We ran harmonic transition-state theory on rev-vdW-DF2 on the reaction Ni(CH2CHCH2)* → Ni* + CH2CHCH2* on Ni/Si-terminated NiSi(010) (axes b < a < c) (remark: this method missed its lab check on barriers; only an estimate, as no saddle converged) and found that its base-10 logarithm of the forward reaction rate constant in s⁻¹ at 200 °C is 5.2, its base-10 logarithm of the forward reaction rate constant in s⁻¹ at 300 °C is 6.6, its base-10 logarithm of the forward reaction rate constant in s⁻¹ at 400 °C is 7.6 and its log10 of the reverse reaction rate per site in s⁻¹ at unit coverages and 300 °C is 7.0.

We ran PBEsol on rescaled r2SCAN geometries on a free-standing 1.91 nm diameter [2-1-10] nanowire of MoP (P-6m2) (64 atoms per repeat, as Mo32P32) and found that its maximum atomic magnetic moment is 0.47 μB, its minimum local magnetic moment (negative if antiparallel to the largest) is -0.03 μB and its sum of local magnetic moments per 64-atom cell is 0.88 μB.

When diffusion of the pair of substitutional S and a vacancy on Cu sites along the coincidence interface of Al-terminated θ-CuAl2(001) with TiN(001) (lattices matched 1:4 by surface cells, in-plane rotation 0°, TiN lattice strained to fit by 0.3% and 0.3%) is calculated with r2SCAN meta-GGA (remark: this method missed its lab check; an idealized interface; the defect's lowest form includes an antisite, and might come apart), the defect segregation energy, E$_{seg}$, from the CuAl$_{2}$ bulk to the boundary (negative for attraction) is -0.24 eV.

When a hydrogen interstitial adjacent to an oxygen vacancy defect in alpha-beryllium oxide (charge -3, C1 symmetry, local vibrational mode: the highest of 3, mainly a stretch of Be-H) is calculated with HSE06 at r2SCAN's lattice (remark: rough, as the stretch pulls hard on its neighbours), the harmonic vibrational frequency (104-site supercell, single k-point) is 2080 cm-1.

We ran PBEsol ΔSCF on r2SCAN+rVV10 geometries on a surface O atom (bonded to H and Al, and to Si of the adsorbate; donating an H bond to O; 0.1 Å below the adsorbate-free surface's top heavy atom) beside reacted SiMe3Cl (split into C3H9Si (on O) and Cl (on Al)) on OH-terminated α-Al$_{2}$O$_{3}$(0001) with terminal and bridging OH densities of 5.1 and 5.1 nm⁻², respectively (0.73 nm⁻² coverage) (remark: its lab check passed, but had no case like this; other products may be lower) and found that its O 1s core ionization energy (relative to the vacuum level of the surface with no adsorbate, calibrated using one experimental peak) is 539.17 eV and its O 1s binding energy shift relative to the substrate peak is 2.66 eV.

We ran RPBE//rev-vdW-DF2 on WOCl$_{4}$(ads) → WOCl$_{3}$(ads) + Cl(ads) on Si-terminated tetragonal WSi$_{2}$(112), CH$_{3}$-precovered at 4.8 nm⁻² (slab cell with a surface area of 1.24 nm²) (remark: the surface itself rearranges; the layer rearranges into a higher form than its reference, and a lower one may exist; DFT didn't follow the whole path) and found that its energy of the activated complex relative to the reactant in the gas phase is 2.80 eV.

When a Ga dangling bond (backed by three N) after H addition, near the Al$_{2}$SiO$_{5}$/GaN(0001) interface (0.8 Å deep in GaN, interface 1, Ga-face (0001) GaN/Al$_{2}$SiO$_{5}$) is calculated with HSE06 hybrid DFT (remark: one site in one model; shallow levels aren't counted; a lower structure may be missing; a form with H as a separate proton is probably lower), the stable charge state for E$_{F}$ from E$_{V}$ to E$_{C}$ in GaN is 0.00 e.

When a Ga atom (bonded to 4 O; 3.68 Å from the defect) at an O vacancy holding two H (charge 0; as two H on metals; the missing O was bonded to 3 Ga; nearest metals Ga at 1.9 Å, Ga at 2.1 Å, Ga at 2.6 Å, Ga at 3.0 Å and Ga at 3.4 Å) in amorphous Ga-Zn mixed oxide with a molar Ga-to-Zn ratio of 5:1 is calculated with LAK on r2SCAN geometries (remark: such values missed their lab check; a learned potential made the glass), the ⁷¹Ga NMR quadrupolar coupling parameter C_Q is -18.1 MHz.

When a pair of In$_{2}$S$_{3}$ monolayers isostructural with α-In$_{2}$Se$_{3}$ and stacked as AbBcA (lower, fourfold side down) and BaCcB (upper, fourfold side up) (under a normal load of 8 GPa, stacking sequence read from the bottom, uppercase = anion) is calculated with DFT-LDA (remark: not checked against measurements; a layer's own planes slip at some shifts, so it may keep its form only by symmetry), the E$_{VBM}$ − E$_{vac}$ (top side) is -4.881 eV and the E$_{CBM}$ − E$_{vac}$ (top side) is -4.510 eV.

When interstitial F at the metastable form of the coincidence interface of Al3Sc(111) with N-terminated wurtzite AlN(000-1) (interfacial solute density of one atom per 1.16 nm², 4:13 surface cells in coincidence at 13.9°, AlN side strained by 3.2% and 3.2%) is calculated with r2SCAN meta-GGA (remark: this method missed its lab check; an idealized interface, with no sites tried inside the AlN; the clean interface may be only metastable; the conductor would break within itself first; the fracture surfaces are metastable; includes a transfer of charge that parted faces wouldn't have), the ΔW$_{sep}$ per solute atom (Rice-Wang), solute on the AlN fracture surface, negative for embrittlement is 1.96 eV and the ΔW$_{sep}$/A, solute on the AlN fracture surface is 0.27 J m⁻².

When gaseous Se(OEt)2 (name: diethoxoselenium) is calculated with binary-encounter-Bethe (BEB) theory on G0W0 levels//ωB97X-D3(BJ) (remark: not checked against measurements), the σ$_{ion}$ (total, electron impact, 10 eV) is 0.299 Å², the σ$_{ion}$ (total, electron impact, 12 eV) is 0.914 Å², the σ$_{ion}$ (total, electron impact, 15 eV) is 2.70 Å², the σ$_{ion}$ (total, electron impact, 20 eV) is 6.81 Å², the σ$_{ion}$ (total, electron impact, 30 eV) is 13.0 Å² and the σ$_{ion}$ (total, electron impact, 50 eV) is 18.2 Å².

We ran PBEsol on HSE06 geometries on silicon-site cadmium in beta-silicon nitride (charge -1, spin 1/2, about Cs symmetry, nucleus: Si with 4 N at 1.72 to 1.73 Å, 1.73 Å from the atom with the most spin, the lower in isotropic coupling's size of 2 such) (remark: the isotropic part lacks core polarization) and found that its ²⁹Si isotropic hf coupling (A$_{xx}$ + A$_{yy}$ + A$_{zz}$)/3 is 19.0 MHz and its axial spin-dipolar term b of the ²⁹Si A-tensor (A∥ = a$_{iso}$ + 2b) is 0.55 MHz.

We ran r2SCAN+rVV10 on the reaction Sn-O + HCl → Sn-Cl + H-O of one molecule with one Sn-O bond in amorphous SnO2 (at one 2.07 Å bond picked as typical, with the attacked Sn bonded to 5 O, and the leaving O to 3 Sn at angles of 113° and 128° to the bond) (remark: this method missed its lab check on reaction energies; a learned potential made the glass; other bonds change too; the search is unsure in glasses with a metal; the molecule falls apart with no barrier; the attacked bond doesn't fully break; includes a lasting rearrangement of the glass) and found that its ΔG$_{rxn}$ (25 °C, each gas at 1 bar) is 3.04 eV, its ΔG$_{rxn}$ (400 °C, each gas at 1 bar) is 3.67 eV and its ΔG$_{rxn}$ (900 °C, each gas at 1 bar) is 4.50 eV.

When layered hexagonal GaN co-doped with 16.7 cat% Mg and 16.7 cat% Si, held flat (wz (0001) in-plane lattice, ε$_{∥}$ = 0%, 1 SQS, Ga$_{32}$Mg$_{8}$Si$_{8}$N$_{48}$) is calculated with r2SCAN meta-GGA (remark: the same calculation in HSE06 missed its lab check), the calculated bandgap (counting any defect levels) is 2.1 eV.

When parallel-stacked bilayer MoGe$_{2}$N$_{4}$ (AbBcBbA BcCaCcB) (stacking notation starts at the bottom, capitals mark anions) is calculated with r2SCAN+rVV10, the perpendicular distance between facing atomic planes of neighbouring layers is 2.840 angstrom, the wavenumber of the rigid-layer shear mode is 18.0 cm-1 and the layer-breathing mode (LBM) frequency for rigid layers is 30.0 cm-1.

We ran LAK on r2SCAN geometries on an O atom (bonded to 1 In and 3 Zn at 1.94 to 2.06 Å) in amorphous In-Zn mixed oxide with a molar In-to-Zn ratio of 1:5 (defect-free, melt-quenched sample 4) (remark: such values missed their lab check; a learned potential made the glass) and found that its ¹⁷O quadrupolar coupling constant C_Q is 1.37 MHz.

When OH⁻-mediated Si–O bond scission in the SiO$_{2}$ model cluster Si(OH)$_{2}$F-OSiH$_{3}$ in water (1 M etchant, 6 more waters treated explicitly, associative channel) is calculated with PBE0-D3(BJ)/SMD//B3LYP-D4 (remark: this method missed its lab check), the Gibbs free energy of the product complex relative to the separated reactants at 25 °C is -31.3 kJ mol⁻¹.

We ran HISS on copper-site zinc in cuprite (cuprous oxide) (spin state with total moment 0 μB for defect charge +1 and 1 μB for defect charge 0) (remark: such values missed their lab check) and found that its free-to-bound emission linewidth at 0 K (hole capture in charge state 0) is 0.19 eV.

When the reaction O-TaCl4* + H2O → O-TaCl3(OH)* + HCl (co-reactant's ligand exchange; following O-H* + TaCl5 → O-TaCl4* + HCl; the grafted Ta is bonded to two O of the surface) on monoclinic HfO$_{2}$(001) bearing 7.6 bridging OH per nm² (hydroxylated) (A$_{cell}$ = 1.06 nm²) is calculated with r2SCAN+rVV10, the ZPE(TS) − ZPE(adsorbed reactants) is -0.05 eV, the ΔZPE (separated reactants → transition state) is 0.05 eV and the change in zero-point energy upon adsorption, before any reaction is 0.11 eV.

We ran DFT (PBEsol) on an isolated Co adatom at the A step of stepped Pd(111) (square microfacet) (remark: the same calculation in r2SCAN+rVV10 missed its lab check on metal adatoms; one such structure, met by chance) and found that its E$_{ads}$ (free-atom reference) after it has entered or rearranged the surface is -5.173 eV.

When polar orthorhombic (Pca21) ZrO2 with Gd on 12.5% of the cation sites and compensating vacancies on 3.12% of the O sites (clamped to the polar phase's (111) plane at 0% biaxial strain, in its own lowest orientation, one quasi-random Zr28Gd4O62 cell) is calculated with DFT-LDA (remark: not checked against measurements; a more distorted form of the stress-free polar phase is lower), the total energy relative to the ferroelectric orthorhombic (Pca2_1) film is 0.0 meV per formula unit.

We ran DFT (PBEsol) on interstitial C at the 1/2⟨111⟩ 71° mixed dislocation in Ta (Im-3m) (Burgers vector 1/2⟨111⟩, line along ⟨111⟩, glide plane (110), one defect per 8.5 Å of line) and found that its nearest-neighbor distance of C at the dislocation core is 2.12 angstrom, its Löwdin atomic charge of C at the dislocation core is -0.66 e, its lowest-energy site to core center distance is 2.8 angstrom and its excess Voronoi volume of its most stable site in the clean dislocation core is 2.8 %.

We ran PBE0-D3(BJ)//ωB97X-D3(BJ) on the ligand redistribution B(CH$_{2}$CH$_{3}$)$_{2}$(CH$_{3}$)(g) + Zn(C$_{2}$H$_{5}$)$_{2}$(g) → B(CH$_{2}$CH$_{3}$)$_{3}$(g) + Zn(C$_{2}$H$_{5}$)(CH$_{3}$)(g) (remark: not checked against measurements) and found that its enthalpy change at 298 K from the separated reactants to the singlet activated complex of step 2 of 2 is 1.3 kJ mol⁻¹.

When gaseous InMe(iPr) (name: isopropyl(methyl)indium) is calculated with binary-encounter-Bethe (BEB) theory on G0W0 levels//ωB97X-D3(BJ) (remark: not checked against measurements), the σ$_{ion}$ (total, electron impact, 8 eV) is 0.242 Å², the σ$_{ion}$ (total, electron impact, 10 eV) is 0.907 Å², the σ$_{ion}$ (total, electron impact, 12 eV) is 1.62 Å², the σ$_{ion}$ (total, electron impact, 15 eV) is 3.59 Å², the σ$_{ion}$ (total, electron impact, 20 eV) is 7.47 Å² and the σ$_{ion}$ (total, electron impact, 30 eV) is 12.8 Å².